Computed values

1. TiSi2 (titanium disilicide) in Cmcm, Mo diffusing interstitially, axes a < c < b: r2SCAN meta-GGA QTAIM charge of Mo in the ground-state configuration -1.02 e, magnetic moment of Mo in the lowest-energy state 0 Bohr magnetons, defect relaxation volume in the ground state 32.7 Å^3, nearest molybdenum-silicon separation in the lowest-energy state 2.27 angstrom, nearest molybdenum-titanium separation in the lowest-energy state 2.68 angstrom
2. NbSi2 (niobium disilicide) in P6222, Mo-on-Nb substitution: r2SCAN meta-GGA Bader charge on Mo 0.27 e, magnetic moment on the Mo atom 0 Bohr magnetons, defect relaxation volume -3.8 Å^3, shortest molybdenum-silicon distance 2.59 angstrom, shortest molybdenum-niobium distance 3.26 angstrom
3. molybdenite (molybdenum disulfide) in P63/mmc, Ta-on-Mo substitution adjacent to an interstitial H atom, 2H polytype, at the measured lattice, charge 0, atom: Mo with 1 H at 1.83 Å and 6 S at 2.39 to 2.44 Å, 1.8 Å from the defect: r2SCAN meta-GGA ground-state Bader charge of Mo 1.31 e, Mo Bader charge variation ΔQ with respect to the perfect lattice 0.07 e
4. TaN (tantalum nitride) in P-62m, interstitial Mo atom: r2SCAN meta-GGA Bader charge on Mo -0.18 e, magnetic moment on the Mo atom 0 Bohr magnetons, defect relaxation volume 21.4 Å^3, shortest molybdenum-nitrogen distance 2.17 angstrom, shortest molybdenum-tantalum distance 2.32 angstrom
5. pristine InP (110) facet, Mo atom (bonded to 2 O and 2 Cl, and to P of the surface) of intact adsorbed MoO2Cl2, coverage 0.68 per nm²: r2SCAN on r2SCAN+rVV10 geometries (remark: less sure, as electrons probably drifted into a level that the hole pulls down) Bader atomic charge q(Mo) in the core-hole final state, hole charge counted 1.89 e, ΔN_Bader of the adsorbate (core-hole state minus ground state, overestimates charge transfer) 0.83
6. an extra Mo atom in amorphous MgAl2O4, charge 0, mean over cells: r2SCAN meta-GGA (remark: a learned potential made the glass; charge or spin leaves the guest in some cells; an electronic state is unsure) Mo Bader charge, transition-state configuration of migration 0.43 e, total magnetic moment at the transition state of migration 3 Bohr magnetons, first-neighbor distance of Mo at the saddle point for migration 1.98 angstrom, deformation energy of the glass at the diffusion transition state 5.09 eV
7. Ni2Si (dinickel silicide) in Pnma, Mo diffusing interstitially, axes b < a < c: r2SCAN meta-GGA QTAIM charge of Mo in the ground-state configuration 0.54 e, magnetic moment of Mo in the lowest-energy state 0 Bohr magnetons, defect relaxation volume in the ground state 24.9 Å^3, nearest molybdenum-silicon separation in the lowest-energy state 2.43 angstrom, nearest molybdenum-nickel separation in the lowest-energy state 2.63 angstrom
8. TiSi (titanium monosilicide) in Pnma, additional atom of molybdenum, having taken the site of one Si, which it pushed off: r2SCAN meta-GGA Bader charge on Mo -0.39 e, magnetic moment on the Mo atom 0 Bohr magnetons, defect relaxation volume 25.5 Å^3, shortest molybdenum-silicon distance 2.35 angstrom, shortest molybdenum-titanium distance 2.49 angstrom
9. uncovered (110) face of molybdenum, surface Mo atom (bonded to H and 10 Mo, and to C of the adsorbate; level with the adsorbate-free surface's top heavy atom) beside intact adsorbed HCHO, coverage 0.89 per nm²: r2SCAN on r2SCAN+rVV10 geometries ground-state Bader charge of Mo 0.14 e, Bader atomic charge q(Mo) in the core-hole final state, hole charge counted -0.30 e